Computed values

| compound | space group | method | remark | ΔHf [eV atom⁻¹] | measured |
|---|---|---|---|---|---|
| AlScY6N8 | C2/m | DFT-PBEsol | - | -1.74 | - |
| TiLaO2S | P4/mmm | SevenNet-0 (machine-learned potential) | - | -2.59 | - |
| W3NbO8 | Cm | DFT-r2SCAN | - | -2.08 | - |
| WMoSi4 | Cmmm | DFT-PBE | - | -0.42 | - |
| V2Nb4C3 | C2/m | DFT-PBE | - | -0.49 | - |
| HfTiZr2S8 | C2/m | DFT-r2SCAN | - | -1.72 | - |
| Sn2Zn3Cu | Pmm2 | DFT (LDA) | - | 0.19 | - |
| TaPb2FeO6 | Fm-3m | DFT-PBE | doubtful: it includes the strain energy of another functional's geometry | -1.76 | - |
| β-SnSe | Cmcm | PET-OMat-S (machine-learned potential) | doubtful: it includes the strain energy of another functional's geometry | -0.43 | formation enthalpy = -94.5 kJ/mol (β, 298 K) |
| GaV4Te8 | F-43m | DFT-PBEsol | - | -0.35 | - |
| TiNi6Ir2Si3 | Pm | DFT-PBEsol | - | -0.58 | - |
| VBGe2 | P3m1 | DFT-PBEsol | - | 0.31 | - |